tetragonal Al2HgTe4 (space group I-4)
functional: r2SCAN meta-GGA
r2SCAN phonon thermal conductivity in the a direction at 300 K from Boltzmann transport theory: 1.88 W m-1 K-1
κ_lat,b (300 K, BTE, r2SCAN): 1.88 W m-1 K-1
c-axis lattice thermal conductivity at 300 K from the Boltzmann transport equation with r2SCAN: 1.82 W m-1 K-1
phonon mean free path at which the normalized cumulative κ_L reaches 0.5 (BTE with r2SCAN, T = 300 K): 91.8 nm
isotopically pure average lattice thermal conductivity at 300 K (r2SCAN, BTE): 1.87 W m-1 K-1
four-phonon scattering fraction for heat-carrying modes at 300 K from the Boltzmann transport equation with r2SCAN: 13.0 %

triclinic TaSb3O7 (space group P1)
functional: a fit to the RPA's screening (on r2SCAN's bands)
range-separation parameter μ: 1.32 Å⁻¹

SrAg2Si2 (space group I4/mmm), (101) surface
functional: r2SCAN meta-GGA
γ_surf: 1.00 J/m^2

monoclinic SrP3 (space group C2/m)
functional: strained cells' levels (r2SCAN, without spin-orbit coupling)
deformation potential Ξ of the conduction band: 2.9 eV

double perovskite TaInCa2O6
functional: r2SCANh
computed band gap: 5.54 eV

monoclinic In5Hg4Te (space group C2/m), (10-2) face
functional: r2SCAN+rVV10
γ_surf: 0.45 J/m^2

tetragonal GaBe2CuS4 (space group I-4)
functional: r2SCAN meta-GGA
computed direct gap E_g^dir: 2.48 eV

Cs2Cu2TiSe4 (space group P42/mcm)
functional: r2SCAN's bands fitted to HSE06's (with spin-orbit coupling)
HSE06+SOC band gap of the bands used (negative for band overlap): 2.23 eV